Q: What does r2SCAN+U give for RbNa7Co2O6 [C2/m]?
A: The rms displacement at 298 K (Rb, a) is 0.174 Å, the rms displacement at 298 K (Rb, b) is 0.179 Å, the rms displacement at 298 K (Rb, c) is 0.176 Å, the rms displacement at 298 K (Na, a) is 0.127 Å, the rms displacement at 298 K (Na, b) is 0.120 Å and the rms displacement at 298 K (Na, c) is 0.123 Å.

Q: What does r2SCAN give for K2Ti(IO3)6 [R-3]?
A: The rms displacement at 298 K (O, c) is 0.126 Å and the rms displacement at 298 K (O, perpendicular to c) is 0.128 Å.

Task: estimate the r2SCAN+rVV10 result for AlTe [P63/mmc].
Answer: rms displacement at 298 K (Al, c) 0.126 Å, rms displacement at 298 K (Al, perpendicular to c) 0.117 Å, rms displacement at 298 K (Te, c) 0.131 Å and rms displacement at 298 K (Te, perpendicular to c) 0.107 Å

Q: What does r2SCAN+rVV10 give for Sr2CaS3 [Immm]?
A: The rms displacement at 298 K (Sr, a) is 0.088 Å, the rms displacement at 298 K (Sr, b) is 0.087 Å, the rms displacement at 298 K (Sr, c) is 0.089 Å, the rms displacement at 298 K (Ca, a) is 0.093 Å, the rms displacement at 298 K (Ca, b) is 0.101 Å and the rms displacement at 298 K (Ca, c) is 0.091 Å.

Q: What does r2SCAN give for PrPS4 [I41/acd]?
A: The rms displacement at 298 K (Pr, c) is 0.093 Å, the rms displacement at 298 K (Pr, perpendicular to c) is 0.105 Å, the rms displacement at 298 K (P, c) is 0.091 Å, the rms displacement at 298 K (P, perpendicular to c) is 0.102 Å, the rms displacement at 298 K (S, c) is 0.112 Å and the rms displacement at 298 K (S, perpendicular to c) is 0.117 Å.

Q: What does r2SCAN give for ordered Hf0.5Zr0.5O2 [P21/c]?
A: The rms displacement at 298 K (Hf, a) is 0.061 Å, the rms displacement at 298 K (Hf, b) is 0.065 Å, the rms displacement at 298 K (Hf, c) is 0.061 Å, the rms displacement at 298 K (Zr, a) is 0.064 Å, the rms displacement at 298 K (Zr, b) is 0.068 Å and the rms displacement at 298 K (Zr, c) is 0.064 Å.

Task: estimate the r2SCAN result for Sr2Zn2As3 [C2/m].
Answer: rms displacement at 298 K (Sr, a) 0.100 Å, rms displacement at 298 K (Sr, b) 0.095 Å, rms displacement at 298 K (Sr, c) 0.091 Å, rms displacement at 298 K (Zn, a) 0.110 Å, rms displacement at 298 K (Zn, b) 0.104 Å and rms displacement at 298 K (Zn, c) 0.107 Å

Q: What does r2SCAN+U give for MnSb2O4 [P42/mbc]?
A: The rms displacement at 298 K (Mn, c) is 0.088 Å, the rms displacement at 298 K (Mn, perpendicular to c) is 0.115 Å, the rms displacement at 298 K (Sb, c) is 0.101 Å, the rms displacement at 298 K (Sb, perpendicular to c) is 0.117 Å, the rms displacement at 298 K (O, c) is 0.099 Å and the rms displacement at 298 K (O, perpendicular to c) is 0.140 Å.